DFT results

| compound | space group | method | bulk modulus K [GPa] | experiment |
|---|---|---|---|---|
| TbTi₂N | Cmmm | r²SCAN | 111 | - |
| stannite Cu2ZnGeS4 | I-42m | r²SCAN | 83 | - |
| Ba3In(BO3)3 | R-3 | r²SCAN | 87 | - |
| Ti₂NbPd | P4/mmm | r²SCAN | 153 | - |
| NbNi12Sb3 | Pmm2 | r²SCAN | 197 | - |
| TlGe₃SbTe₅ | R3m | r2SCAN+rVV10 | 38 | - |
| Na4BaAs2 | R-3m | r2SCAN+rVV10 | 30 | - |
| ThPS | P4/nmm | r²SCAN | 104 | - |
| beta-Cs₂SO₄ | - | r²SCAN | 27 | bulk modulus 28.4 GPa |
| Pu₂O₂S | P-3m1 | r²SCAN | 104 | - |
| inverse perovskite Yb₃SnO | - | r2SCAN+rVV10 | 73 | - |
| Al2SiSe | I-42d | r2SCAN+rVV10 | 67 | - |
| Cu₆InO₈ | Fm-3m | r²SCAN | 150 | - |
| BaAl₂As₂O₇ | R32 | r²SCAN | 69 | - |
| Ta5B6 | Cmmm | r²SCAN | 306 | - |
| Ra₈Y₄CuMo₃O₂₄ | I4/mmm | r2SCAN+U+rVV10 | 134 | - |